Simulation summary

* bare GaAs(110), surface As atom (bonded to 3 Ga, and to Ga of the adsorbate; 0.2 Å below the adsorbate-free surface's top heavy atom) beside intact adsorbed GaEt3, coverage 0.74 per nm²: r²SCAN on r²SCAN+rVV10 geometries (remark: at best metastable, as a reacted form is lower) Q_Bader of As (ground state) -0.72 e, As Bader charge (core-hole state, incl. hole charge) -0.76 e